- SiC (space group P63mc), 4H polytype, in shear on (0001) along [1-100], other stresses relaxed: DFT-r2SCAN volumetric strain at a shear strain of 21% -0.5 %, volumetric strain at a shear strain of 24.5% -0.8 %, volumetric strain at a shear strain of 28% -1.1 %, volumetric strain at a shear strain of 28.9% -1.3 %, volumetric strain at a shear strain of 29.3% -1.4 %
- Si3N4 (space group P63/m, no. 176), beta-Si3N4 lattice, stretched by the same strain along two orthogonal axes in (11-20), thickness free to change: DFT-r2SCAN (remark: past the first instability in r2SCAN) dilatation (V − V0)/V0 at ε_biaxial = 18% 20.9 %, dilatation (V − V0)/V0 at ε_biaxial = 20% 22.5 %, dilatation (V − V0)/V0 at ε_biaxial = 20.5% 22.4 %
- Si (space group Fd-3m, no. 227), stretched along [100] with all other stress components relaxed to a constant 2 GPa hydrostatic tension, stress and strain in excess of their hydrostatic values: DFT-r2SCAN volume strain εV in tension at ε = 15% 9.5 %, volume strain εV in tension at ε = 17.5% 11.5 %, volume strain εV in tension at ε = 20% 13.6 %, volume strain εV in tension at ε = 22.5% 15.7 %, volume strain εV in tension at ε = 25% 17.6 %, volume strain εV in tension at ε = 27.5% 19.1 %
- Mo (space group Im-3m, no. 229), compressed along the [100] axis, cell otherwise free to relax: DFT-r2SCAN ΔV/V0 at a compressive strain of 10.5% -3.8 %, ΔV/V0 at a compressive strain of 12% -3.4 %
- Rh (space group Fm-3m, no. 225), [100] tensile test at a constant confining pressure of 4 GPa, other stresses relaxed, stress and strain measured from the hydrostatically compressed state: DFT-r2SCAN (remark: run without spin, though a magnetic state lies lower at the highest stress; past the first instability in r2SCAN) volume strain εV in tension at ε = 12.5% 5.7 %, volume strain εV in tension at ε = 15% 6.8 %, volume strain εV in tension at ε = 17.5% 7.7 %, volume strain εV in tension at ε = 20% 8.8 %, volume strain εV in tension at ε = 22.5% 10.0 %, volume strain εV in tension at ε = 25% 11.3 %
- Al (space group Fm-3m, no. 225), compressed along the [100] axis, cell otherwise free to relax: DFT-r2SCAN ΔV/V0 at a compressive strain of 0.8% -0.3 %, ΔV/V0 at a compressive strain of 2% -0.7 %, ΔV/V0 at a compressive strain of 4% -1.2 %, ΔV/V0 at a compressive strain of 6% -1.6 %, ΔV/V0 at a compressive strain of 8% -1.8 %, ΔV/V0 at a compressive strain of 10% -2.0 %
- Cu (space group Fm-3m, no. 225), (111)[11-2] shear with a fixed superimposed hydrostatic pressure of 8 GPa, other stresses relaxed to their hydrostatic values, stress and strain in excess of the hydrostatic preload: DFT-r2SCAN volumetric strain at a shear strain of 1.4% 0.0 %, volumetric strain at a shear strain of 3.5% 0.0 %, volumetric strain at a shear strain of 7% 0.1 %, volumetric strain at a shear strain of 10.5% 0.1 %, volumetric strain at a shear strain of 11.4% 0.2 %, volumetric strain at a shear strain of 12.2% 0.2 %
- ZrB2 (space group P6/mmm, no. 191), AlB2-type, (0001)[1-100] shear, other stress components relaxed: DFT-r2SCAN volumetric strain at a shear strain of 1.4% 0.0 %, volumetric strain at a shear strain of 3.5% 0.1 %, volumetric strain at a shear strain of 7% 0.6 %, volumetric strain at a shear strain of 10.5% 1.2 %, volumetric strain at a shear strain of 14% 2.2 %, volumetric strain at a shear strain of 17.5% 3.3 %
- LiTaO3 (space group R3c, no. 161), LiNbO3-type, uniaxial strain perpendicular to (0001), lateral lattice parameters fixed: DFT-r2SCAN (remark: past the first instability in r2SCAN) volume strain εV in tension at ε = 18.8% 18.8 %, volume strain εV in tension at ε = 19.1% 19.1 %, volume strain εV in tension at ε = 19.5% 19.5 %, volume strain εV in tension at ε = 21% 21.0 %
- TiN (space group Fm-3m, no. 225), uniaxial deformation normal to the (100) planes, Poisson effect suppressed: DFT-r2SCAN volume strain εV in tension at ε = 1.2% 1.2 %, volume strain εV in tension at ε = 3% 3.0 %, volume strain εV in tension at ε = 6% 6.0 %
- InP (space group F-43m, no. 216), ordered alloy with S substituting for 1 of 8 P atoms, charge-neutral In8P7S cell with F-43m symmetry, sheared on the (111) plane in the [11-2] direction, remaining stresses relaxed to zero: DFT-r2SCAN volumetric strain at a shear strain of 42% -8.2 %, volumetric strain at a shear strain of 43.9% -8.9 %, volumetric strain at a shear strain of 45.5% -9.6 %, volumetric strain at a shear strain of 47.2% -10.4 %, volumetric strain at a shear strain of 49% -11.3 %
- AlN (space group P63mc), ordered alloy with Ga on 1 of 6 Al sites, wurtzite structure, neutral Al5GaN6 cell of symmetry P31m, in shear on (10-10) along [-12-10], other stresses relaxed: DFT-r2SCAN volumetric strain at a shear strain of 1.4% 0.0 %, volumetric strain at a shear strain of 3.5% 0.0 %, volumetric strain at a shear strain of 7% -0.1 %, volumetric strain at a shear strain of 10.5% -0.3 %, volumetric strain at a shear strain of 14% -0.6 %, volumetric strain at a shear strain of 17.5% -1.1 %
- TiAl (space group P4/mmm, no. 123), L10 structure, in tension along [001], other stresses relaxed: DFT-r2SCAN (remark: past the first instability in r2SCAN) volume strain εV in tension at ε = 35% 20.8 %, volume strain εV in tension at ε = 37.5% 22.8 %, volume strain εV in tension at ε = 40% 24.7 %, volume strain εV in tension at ε = 42.5% 26.7 %, volume strain εV in tension at ε = 45% 28.5 %
- CoSi2 (space group Fm-3m, no. 225), CaF2-type, under uniaxial tensile stress along [111]: DFT-r2SCAN (remark: the structure may change to another form before the highest stress) volume strain εV in tension at ε = 9.4% 3.3 %, volume strain εV in tension at ε = 10% 3.4 %, volume strain εV in tension at ε = 12.5% 4.7 %, volume strain εV in tension at ε = 15% 6.1 %, volume strain εV in tension at ε = 17.5% 7.5 %, volume strain εV in tension at ε = 20% 9.1 %
- TaN (space group Fm-3m, no. 225), shear plane (111), shear direction [11-2], remaining stresses zero: DFT-r2SCAN (remark: in r2SCAN the structure is unstable, or nearly so, even before it's strained) volumetric strain at a shear strain of 1.4% 0.0 %, volumetric strain at a shear strain of 3.5% 0.0 %, volumetric strain at a shear strain of 7% 0.2 %, volumetric strain at a shear strain of 8.8% 0.3 %, volumetric strain at a shear strain of 9.6% 0.4 %, volumetric strain at a shear strain of 10.5% 0.4 %
- WC (space group P-6m2, no. 187), WC prototype, [2-1-10] tensile loading, all other stresses zero: DFT-r2SCAN volume strain εV in tension at ε = 15% 7.9 %, volume strain εV in tension at ε = 17.5% 9.1 %, volume strain εV in tension at ε = 20% 10.3 %, volume strain εV in tension at ε = 22.5% 11.2 %, volume strain εV in tension at ε = 25% 11.5 %, volume strain εV in tension at ε = 27.5% 11.9 %